[r²SCAN on HSE06 geometries] ferroelectric orthorhombic HfO2, Si_Hf–Y_Hf center, charge 0, spin 1/2, about C1 symmetry, nucleus: Si with 4 O at 1.67 to 1.71 Å, part of the defect, 2.77 Å from the atom with the most spin (remark: a lower, rearranged state exists; the electron may be partly the host's own): site spin magnetisation (Voronoi-cell integration) = -0.002 electrons
[r²SCAN+rVV10//rev-vdW-DF2] reaction cyclo[CH2CH2CH2CHCHCH]* → chd* + H* on Si/Ti-terminated C54-TiSi2(131) (axes a < b < c), chd: 1,3-cyclohexadiene (remark: not checked against measurements): ΔE_r (each adsorbed species calculated separately) = 0.14 eV